First-principles data

We ran PBEsol at r2SCAN's lattice on a complex of B on the Mg site and F on the O site (B(Mg)–F(O)) in rock salt magnesium oxide (charge 0, Cs symmetry, local vibrational mode: the 2nd highest of 2, an asymmetric O-B-O stretch) (remark: its lab check passed, but had no case like this) and found that its harmonic wavenumber is 843 cm⁻¹.
When gaseous BOCl2 (name: dichlorooxoboron) is calculated with binary-encounter-Bethe (BEB) theory on G0W0 levels//ωB97X-D3(BJ) (remark: not checked against measurements), the peak position of the electron-impact ionization cross section is 78 eV.
When a Si atom (in Cl5Si2; bonded to 2 Cl and Si, and to O of the surface) of the adsorbed product of the step O-H* + Si2Cl6 → O-Si(SiCl3)Cl2* + HCl (SiCl3 = trichlorosilyl) on wurtzite ZnO(10-10) hydroxylated to 3.0 terminal and 3.0 bridging OH plus 3.0 adsorbed H2O per nm² (adsorbed at an areal density of 0.75/nm²) is calculated with HSE06 ΔSCF on r2SCAN+rVV10 geometries (remark: not checked against measurements; the product may have lower forms), the Si 2p3/2 core-level shift with respect to Si bound to 3 Cl and another Si in gaseous Si2Cl6 is -2.09 eV.
We ran r2SCAN+rVV10 on ZrO2, polar orthorhombic Pca21 structure, O sublattice 3.12% vacant with no charge compensation (epitaxially constrained to the polar phase's +2% biaxially strained (111) plane, in its own most stable orientation, Zr32O62 cell) and found that its mean Bader charge on Zr atoms is 2.62 e and its mean Bader charge on O atoms is -1.35 e.
When gaseous GeCl(NH2) (name: amidochlorogermanium) is calculated with G0W0@ωB97X-D3(BJ)//ωB97X-D3(BJ), the vertical ionization energy from occupied level 7 (counted from the HOMO, degenerate levels as one) is 17.5 eV.
When InGaZnO4 (R3m) containing 1.4×10²¹ cm⁻³ of Y_Zn defects (11.1% of Zn sites) (Ga/Zn layer-ordered crystal, periodic neutral dopants, pristine r2SCAN cell, no SOC) is calculated with TASK on r2SCAN geometries (remark: not checked against measurements), the Fermi level relative to the conduction band minimum is 1.234 eV.
We ran DD-PBE0 on HSE06 geometries on a complex of N on the O site and Zr on the Al site (N(O)–Zr(Al)) in α-alumina (space group R-3c, No. 167) (charge -1, spin 1/2, about C1 symmetry, nucleus: Zr with 1 N at 2.06 Å and 5 O at 2.07 to 2.22 Å, part of the defect and with the most spin) (remark: not checked against measurements; the sign means little, as η is near 1) and found that its quadrupolar coupling constant of ⁹¹Zr is -24.4 MHz.
When the reaction H2* + I* → HI* + H* on Al-terminated θ-CuAl2(001) precovered with 6.8 I per nm² (lateral cell area: 1.46 nm²) is calculated with RPBE//rev-vdW-DF2 (remark: not checked against measurements; the surface itself rearranges), the reaction energy with each species adsorbed separately is -0.26 eV.
We ran r2SCAN meta-GGA on interstitial H in amorphous In-Si-O with an In/Si atomic ratio of 14/1 (charge: -1, H–In bonds: 1.93 Å, 1.97 Å, 2.16 Å, H to nearest O: 2.30 Å) (remark: a learned potential made the glass; this method's wavenumbers just missed their lab check) and found that its wavenumber of the stiffest harmonic H mode is 1400 cm⁻¹ and its H Bader charge is -0.49 e.
We ran DD-RSH-CAM on Ba on the Mo site (Ba(Mo)) in 3R-molybdenum disulfide (space group R3m, No. 160) and found that its acceptor level (-/0) above Ev is 0.29 eV, its acceptor level (-/0) below Ec is 1.04 eV, its double acceptor level (2-/-) above Ev is 0.92 eV and its double acceptor level (2-/-) below Ec is 0.40 eV.
We ran RPBE//r2SCAN+rVV10 on the reaction Zr(CH3COO)2* + F* + CH3COOH(g) → Zr(CH3COO)3* + HF(g) at a top Zr atom (originally bonded to 6 F; already out on the surface, 6.4 Å from its lattice site) on fluorinated monoclinic ZrO2(-111) surface at a F coverage of 18.0 nm⁻² (for a reconstructed variant of the surface, lateral cell area 1.33 nm²) (remark: not checked against measurements; includes a rearrangement of the surface; the surface has many rebuilt forms, and lower ones may exist; the surface is metastable, as it has a lower form) and found that its reaction energy for uptake of the ligand is -0.20 eV.
When the band of the antisymmetric Si-O stretch of O bonded to Mg and two Si (mixed with the bend of OH bonded to Si; 2 modes per cell) at the reacting site before the step Mg-O-H* + Hf(NMe2)4 → Mg-O-Hf(NMe2)3* + HNMe2 (earlier: MgCp2 binds at O-H and loses Cp as CpH, then H2O replaces the grafted group's Cp with OH, releasing CpH) on α-cristobalite SiO2(101) with 4.9 single silanols per nm² (1.6 nm² cell) is calculated with rev-vdW-DF2 (remark: such values missed their lab check in r2SCAN+rVV10; other bonds also changed, which the equation doesn't show), the harmonic freq. (intensity-weighted avg.) is 955 cm⁻¹.
We ran HSE06 hybrid DFT on Ni on the Ti site (Ni(Ti)) in anatase titanium dioxide (charge -1, spin 1/2, about D2d symmetry, nucleus: Ti with 6 O at 1.93 to 2.03 Å, 2.99 Å from the atom with the most spin, mean of 4 alike) (remark: not checked against measurements) and found that its ⁴⁷Ti quadrupolar coupling constant is -4.59 MHz and its quadrupole asymmetry parameter is 0.46.
We ran r2SCAN meta-GGA on an O vacancy with added H near the interface of SiO2 on the polar faces of 4H-SiC (3.1 Å deep in amorphous SiO2 measured from interface 1, SiO2 on the (0001) Si face of 4H-SiC) (remark: one site in one model; one charge is only metastable; the passivant doesn't stay bonded at the defect; the same calculation in HSE06 missed its lab check) and found that its (+3/+1) charge transition level above the VBM of 4H-SiC is -0.66 eV and its (+2/+1) charge transition level above the VBM of 4H-SiC is -1.46 eV.
We ran r2SCAN+rVV10//rev-vdW-DF2 on the reaction Ta((CH3)3CN)(N(CH3)2)3* → Ta(CH3C(CH2)(CH3)N)(N(CH3)2)3* + H* on N-terminated ε-TaN(10-11) (remark: the same calculation in rev-vdW-DF2 missed its lab check) and found that its activation energy from the adsorbed reactant is 0.35 eV and its transition-state energy relative to the gas-phase reactant is -4.24 eV.
When a Ti atom (bonded to 4 Cl, and to Ge of the surface) of intact adsorbed TiCl4 on clean Ge(100)-p(2×2) surface with asymmetric dimers (adsorbed at an areal density of 0.78/nm²) is calculated with r2SCAN on r2SCAN+rVV10 geometries (remark: less sure, as electrons probably drifted into a level that the hole pulls down), the QTAIM charge of Ti in the presence of the core hole, including the hole's charge is 1.50 e and the Bader electrons gained by the adsorbate upon core-hole creation (overestimates the charge transfer) is 0.84.
We ran r2SCAN+rVV10 on rescaled r2SCAN geometries on a Cl interstitial (Cl(i)) in hafnium carbide (space group Fm-3m, No. 225) (Cl_C plus the kicked-out C atom, p_Cl2 = 1 bar, competing compounds not considered) (remark: not checked against measurements) and found that its base-10 logarithm of the solid solubility of chlorine at 100 °C in atoms per matrix atom is -59.4, its base-10 logarithm of the solid solubility of chlorine at 400 °C in atoms per matrix atom is -34.6 and its base-10 logarithm of the solid solubility of chlorine at 800 °C in atoms per matrix atom is -23.0.
We ran LAK on r2SCAN geometries on an O atom (bonded to 2 In and 2 Zn; 2.79 Å from the defect) at an O vacancy holding two H (charge +2; as one H on metal and a hydroxyl; the missing O was bonded to 2 In and 2 Zn; nearest metals Zn at 1.8 Å, In at 2.4 Å, In at 2.4 Å, Zn at 2.8 Å and Zn at 3.6 Å) in amorphous oxide of In and Zn in the atomic ratio 1:5 (remark: such values missed their lab check; a learned potential made the glass) and found that its ¹⁷O NMR quadrupolar coupling parameter C_Q is -3.04 MHz.
When one impact of a neutral 25 eV Ne atom on isolated graphene monolayer (incident along the normal, aimed at a point 0.1 Å from the highest C atom, on a line that passes 0.10 Å from C at the top and 1.36 Å from C at the top, slab at 0 K, depths below the host's highest atom, negative above it) is calculated with r2SCAN molecular dynamics (remark: one trajectory, not a mean), the depth coordinate of the projectile at time 0.8 fs is -2.92 angstrom, the depth coordinate of the projectile at time 5 fs is -2.27 angstrom, the depth coordinate of the projectile at time 9.3 fs is -1.64 angstrom, the depth coordinate of the projectile at time 14.7 fs is -0.99 angstrom, the depth coordinate of the projectile at time 15.8 fs is -0.91 angstrom and the depth coordinate of the projectile at time 35.3 fs is -1.20 angstrom.
We ran r2SCAN+rVV10 on the reaction O-H* + InMe2Cl → O-InMeCl* + CH4 (first ligand exchange) on hydroxylated bixbyite In2O3(111), with 3.4 bridging OH per nm² (1.78 nm² cell) and found that its ZPE correction to the activation barrier, relative to the adsorbed state is -0.14 eV, its ΔZPE of the transition state relative to the separated reactants is -0.07 eV, its ΔE_ZPE of adsorption, prior to reaction is 0.07 eV and its zero-point vibrational energy (ZPVE) correction to the reaction energy between separated reactants and separated products is 0.02 eV.
We ran r2SCAN-D4/SMD//B3LYP-D4 on the aqueous cleavage of the Si-Ge bond of SiH2(GeH3)-GeH3 (a cluster model of SiGe) by water (4 further explicit waters, in pure water, direct path with no adduct) (remark: this method missed its lab check) and found that its ΔGRC relative to isolated reactants (T = 25 °C) is 22.0 kJ mol⁻¹, its Gibbs free energy ΔG of transition state 1 (where Si–O forms, Si–Ge breaks and H is transferred) relative to the reactants at infinite separation at 25 °C is 115.8 kJ mol⁻¹, its Gibbs energy with respect to the infinitely separated reactants of the intermediate with the bond cleaved and a new group attached to the centre at 25 °C is 88.4 kJ mol⁻¹, its ΔG(TS2, 2 H transfers) vs. separated reactants at 25 °C is 84.3 kJ mol⁻¹ and its free energy of the product complex with respect to the isolated reactants at 25 °C is -23.1 kJ mol⁻¹.
We ran PBEsol on r2SCAN geometries on Co migration by the vacancy mechanism in TiSi2 (space group Cmcm) (on Ti's site, paired with a vacancy of Ti, axes a < c < b, rich limits set by the pure elements or spontaneous vacancies, ignoring other compounds) (remark: the same calculation in r2SCAN missed its lab check; an upper bound; a lower path may be missing; diffusion in real samples may be far faster) and found that its Ti-rich activation energy for diffusion via equilibrium vacancies is 6.96 eV and its Si-rich activation energy for diffusion via equilibrium vacancies is 4.95 eV.
When water-induced Si–Si bond scission in the Si(SiH3)F2-SiH3 cluster model of silicon in aqueous solution (etchant at 1 mol/L, no additional explicit waters, direct adduct-free path) is calculated with LC-ωPBE-D3(BJ)/SMD//B3LYP-D4 (remark: this method missed its lab check), the overall free-energy barrier ΔG‡ (25 °C, largest climb from the reactants or any earlier minimum) is 152.8 kJ mol⁻¹ and the log10(k_Eyring/s⁻¹) per bond at 25 °C in pure water is -14.0.
When an isolated [100] wire in vacuum, 1.7 nm in diameter, of tantalum phosphide (space group I41md, No. 109) (modeled as a periodic Ta24P24 cell of 48 atoms) is calculated with r2SCAN meta-GGA, the proportion of bulk bonds up to 3.03 Å long missing from the unrelaxed as-cut structure is 13 % and the proportion of under-coordinated atoms in the unrelaxed, as-cut geometry is 42 %.
We ran r2SCAN on HSE06 geometries on a complex of Fe on the Ga site and Li on the Ga site (Fe(Ga)–Li(Ga)) in wurtzite gallium nitride (charge -2, spin 5/2, about Cs symmetry, nucleus: Fe with 4 N at 1.88 to 2.02 Å, part of the defect and with the most spin) and found that its Voronoi spin population of the atom is 3.966 electrons.
We ran harmonic transition-state theory on RPBE//rev-vdW-DF2 on the reaction SiH2Cl2* → SiHCl2* + H* on Ru/Si-terminated CsCl-type RuSi(110) with 6.2 CO per nm² preadsorbed (lateral cell area: 0.97 nm²) and found that its common logarithm of the rate constant of the back reaction in s⁻¹ per site, at 300 °C and unit coverages is 4.5 and its decadic logarithm of the reactive sticking coefficient at 300 °C in the absence of blocking by the layer is -12.7.
We ran r2SCAN ΔSCF on r2SCAN+rVV10 geometries on an N atom (bonded to H, C and Si, and to Si of the surface) of intact adsorbed SiH2(NHtBu)2 on clean NiSi(010) (Pnma setting, b the shortest axis) (adsorbed at an areal density of 0.44/nm²) (remark: its lab check passed, but had no case like this; the thin slab distorts; the surface is metastable, as it has a lower form) and found that its N 1s binding energy (referenced to the Fermi level, calibrated to one measured line) is 399.43 eV.
We ran r2SCAN+rVV10//rev-vdW-DF2 on the reaction Al(CH3)2Cl* → Al(CH3)2* + Cl* on Rh(100) (remark: this method puts whole depositions too far uphill) and found that its reaction energy with each species adsorbed separately is -0.32 eV.
We ran DD-PBE0 on interstitial H in amorphous In-W oxide (In:W = 14:1) (Fermi level at the conduction band minimum, against ½H2) (remark: a learned potential made the glass; not checked against measurements; single trapped electrons weren't searched, and may be lower in hybrids; some of its traps are shallow in r2SCAN, and may ionise in a larger cell) and found that its root-mean-square deviation of the formation energy from its site average, charge -1 is 0.38 eV.
We ran r2SCAN on r2SCAN+rVV10 geometries on a surface O atom (bonded to Ir, and to Al of the adsorbate; 0.9 Å above the adsorbate-free surface's top heavy atom) beside reacted AlH3(NMe3) (split into C3H11AlN (on Ir and O) and H (on Ir)) on O-covered Ir(111) (0.25 ML, fcc sites, 2×2) (adsorbed at an areal density of 0.98/nm²) (remark: other products may be lower) and found that its Q_Bader of O (ground state) is -1.23 e and its QTAIM charge of O in the presence of the core hole, including the hole's charge is -0.82 e.
We ran r2SCAN meta-GGA on SiGe (F-43m) with Cd on 3.12% of the Si sites (7.3×10²⁰ cm⁻³) (ordered alloy, periodic array of neutral dopants, at the undoped r2SCAN lattice, no spin-orbit coupling) (remark: not checked against measurements; its carriers are neither clearly free nor bound; the valence band edge is ill-defined) and found that its computed mean energy of the in-gap impurity band above the valence band maximum is 0.11 eV, its computed in-gap impurity band minimum (energy above the VBM) is -0.07 eV, its computed maximum energy of the in-gap impurity band (IB), referenced to Ev is 0.35 eV, its occupied fraction of the impurity-derived gap states is 31 %, its dopant (Cd) contribution to the in-gap defect band is 11 % and its degree of localisation of the in-gap impurity band on the atoms neighbouring Cd is 29 %.
We ran r2SCAN meta-GGA on N_i near the a-SiO2/a-InGaZnO4 interface (1.8 Å into the amorphous InGaZnO4 from interface 2, bonded to 1 Ga + 2 O at charge +3, bonded to 1 In + 1 O + 1 Si + 1 Zn at charge -1) (remark: one site in one model; includes a wider rearrangement of the stack; its depth differs with its charge; the same calculation in HSE06 missed its lab check) and found that its disproportionation energy U_eff for 2 D^q → D^(q+1) + D^(q−1), q = 0 is 1.20 eV.